Simulation summary

Task: estimate the HSE06 ΔSCF on r2SCAN+rVV10 geometries result for a surface O atom (bonded to Ge, and to Si of the adsorbate; 0.1 Å above the adsorbate-free surface's top heavy atom) beside the adsorbed product of the step O-H* + SiH(NMe2)3 → O-SiH(NMe2)2* + HNMe2 on dimerized Ge(100) (2×1) fully covered by OH/H pairs, one per dimer, with the OH groups in line along one side of the row (adsorbed at a surface density of 0.78 × 10¹⁴ per cm²) (remark: its lab check passed, but had no case like this; the product may have lower forms).
Answer: BE(O 1s) relative to E_vac of the surface prior to adsorption (single-line experimental calibration) 535.43 eV

Q: What does HSE06 give for substitutional N on the O site complexed with substitutional Ca on the Al site (N_O–Ca_Al) in α-aluminium oxide (charge +1, spin 1/2, about C1 symmetry, nucleus: O with 3 Al at 1.85 to 2.13 Å, 2.18 Å from the atom with the most spin) (remark: this charge is never the stable one)?
A: The p-orbital spin population in the atom's PAW sphere is 0.217 electrons.

Task: estimate the PBEsol result for a 4-atom Co cluster on the bare m-ZrO2(-111) surface (lowest-energy geometry found, no chemical reaction with the support) (remark: the same calculation in r2SCAN+rVV10 missed its lab check).
Answer: excess energy per atom relative to the bulk metal 2.06 eV, cohesive energy per atom of the adsorbed cluster, including its bonding to the surface, vs. free atoms (positive = bound) 3.76 eV and fragmentation energy into adsorbed clusters of 2 and 2 atoms 2.43 eV

Q: What does PBE0-D3(BJ)//ωB97X-D3(BJ) give for the gas-phase protolysis MoO2I2 + HN(CH3)2 → MoO2(N(CH3)2)I + HI (remark: the same calculation in ωB97M-V missed its lab check on transition metals' reaction enthalpies)?
A: The reaction enthalpy ΔHr (298 K) is 11.0 kJ mol⁻¹.

Q: What does RPBE ΔSCF on r2SCAN+rVV10 geometries give for a surface Co atom (bonded to 9 Co, and to O of the adsorbate; 0.1 Å below the adsorbate-free surface's top heavy atom; one of 2 alike) beside intact adsorbed MoOCl4 on bare Co(0001) (coverage 1.19 per nm²) (remark: its lab check passed, but had no case like this; its calibration, in a metal, may not carry over; at best metastable, as a reacted form is lower; about the mean of a spin-split line)?
A: The Co 2p3/2 core-level binding energy relative to EF (calibrated against one experimental peak) is 778.22 eV.

Q: What does RPBE ΔSCF on r2SCAN+rVV10 geometries give for a Cl atom (in Cl5Si2; bonded to Si, and to Al of the surface) of reacted Si2Cl6 (split into Cl5Si2 (on Al) and Cl (on Al)) on adsorbate-free Al (111) facet (adsorbed at a surface density of 0.91 × 10¹⁴ per cm²) (remark: its lab check passed, but had no case like this; other products may be lower)?
A: The Cl 2p3/2 core-level binding energy relative to EF (calibrated against one experimental peak) is 199.37 eV.

Task: estimate the optB88-vdW//rev-vdW-DF2 result for [CH3][N]1[SiH]2[N]([CH3])[C]12[CH3] adsorbed on Ni(111) (remark: the same calculation in rev-vdW-DF2 missed its lab check on binding energies; some starts fell apart, so it may be short-lived).
Answer: ΔG of adsorption at 200 °C and a pressure of 10 Pa, harmonic adsorbate model -2.17 eV, ΔG of adsorption at 300 °C and a pressure of 10 Pa, harmonic adsorbate model -1.89 eV and ΔG of adsorption at 400 °C and a pressure of 10 Pa, harmonic adsorbate model -1.62 eV

Task: estimate the optB88-vdW on rev-vdW-DF2 geometries result for an ordered monolayer of the carboxylic acid C7HF5O2 (R-COOH → RCOO* + ½ H2, R = pentafluorophenyl) on bare Ru(0001) (3.17 molecules per nm², 2 per cell) (remark: not checked against measurements).
Answer: ΔE_rxn per molecule (vs uncoated surface + gas, negative if favourable) -2.03 eV

Q: What does r2SCAN give for substitutional Nb on the La site (Nb_La) in rhombohedral perovskite lanthanum aluminum oxide (remark: the spin is unsure)?
A: The on-site magnetic moment of Nb in the -1 charge state, integrated over the PAW sphere is 0.81 μB.

Task: estimate the rev-vdW-DF2 result for the reaction CH3C* + O* → CH2C* + OH* on Ir(100).
Answer: transition-state C–H bond length for the bond being broken 1.37 Å, H-O bond length in the transition state (forming bond) 1.26 Å, abs(ν_imag) at the TS, rigid slab 1293 cm^-1, net Bader charge of the adsorbate at the transition state -0.76 e and ZPE correction to the forward barrier -0.11 eV

Task: estimate the r2SCAN result for Al on Si's site next to N on O's site in α-quartz SiO2 in P3221 (in its lowest form at each charge) (remark: the supercell may bias an open shell's anisotropy; depends on the cell's size; not checked against measurements).
Answer: min eig(Pij), elastic dipole tensor, q = +1, EF − E_VBM = 0 (positive for expansion) -20.4 eV, P2 (principal elastic dipole components ordered P1 ≤ P2 ≤ P3, positive = expansive), q = +1, EF = E_VBM 6.7 eV and largest principal value of the elastic dipole tensor in charge state +1 with the Fermi level at the VBM (positive for lattice expansion) 10.4 eV

Q: What does ωB97M-V/C-PCM//B3LYP-D4 give for the reaction H2O2 + GeF3(NH2) → NH3 + GeF3(OOH) in aqueous solution (in pure water, 1 M undissociated molecules, continuum solvation only) (remark: checked against only a few measurements)?
A: The reaction free energy at 25 °C is 27.9 kJ mol⁻¹.

Q: What does r2SCAN give for the H interstitial complexed with substitutional Mn on the Ga site (H_i–Mn_Ga) in hexagonal gallium mononitride (most favourable atomic arrangement for each defect charge) (remark: the pair may not be bound; not checked against measurements)?
A: The min eig(Pij), elastic dipole tensor, q = +2, EF − E_VBM = 0 (positive for expansion) is 9.0 eV, the P2 (principal elastic dipole components ordered P1 ≤ P2 ≤ P3, positive = expansive), q = +2, EF = E_VBM is 9.0 eV and the largest principal value of the elastic dipole tensor in charge state +2 with the Fermi level at the VBM (positive for lattice expansion) is 10.4 eV.

Task: estimate the HSE06 on r2SCAN geometries result for a Ga atom (bonded to 4 O; 3.69 Å from the defect) at an O vacancy (charge 0; the missing O was bonded to 2 In and 2 Zn; nearest metals Zn at 1.8 Å, In at 1.9 Å, Zn at 2.1 Å, In at 2.4 Å and Ga at 3.4 Å) in non-crystalline In–Ga–Zn oxide with [In]:[Ga]:[Zn] = 4:2:3 (remark: such values missed their lab check; a learned potential made the glass).
Answer: ⁷¹Ga quadrupolar coupling constant C_Q -9.7 MHz

Task: estimate the r2SCAN result for AlAs (F-43m) with Ge on 6.25% of the Al sites (1.4×10²¹ cm⁻³) (periodic array of neutral dopants, at the undoped r2SCAN lattice, no spin-orbit coupling) (remark: not checked against measurements; its carriers are neither clearly free nor bound).
Answer: calculated mean energy of the majority-spin in-gap impurity band above the valence band maximum 1.68 eV, calculated lowest energy of the dopant-induced majority-spin band in the gap, referenced to the top of the valence band 1.40 eV, calculated energy from the top of the valence band to the top of the majority-spin impurity band within the bandgap 1.79 eV, proportion of majority-spin in-gap impurity band states occupied by electrons 86 %, percentage germanium character of the dopant-induced in-gap band in the majority spin channel 30 % and total projected weight on Ge's neighbors of the in-gap impurity states in the majority spin channel 43 %

Q: What does r2SCAN give for interstitial B at the coincidence interface of Si-terminated NiSi2(111) with O-terminated α-quartz SiO2(0001) (Γ = 1/0.88 atoms/nm², 7:4 interface supercell, twisted by 19.1°, SiO2 lattice strained 2.4% and 2.4%) (remark: this method missed its lab check; an idealized interface, with no sites tried inside the SiO2; the partner has distorted; may depend strongly on the coverage; the conductor would break within itself first; the bare oxygen-rich face may have a lower form)?
A: The Rice-Wang change in work of separation per solute atom, solute on the NiSi2 fracture surface (negative if embrittling) is -0.77 eV and the change in work of separation per unit area, solute on the NiSi2 fracture surface is -0.14 J m⁻².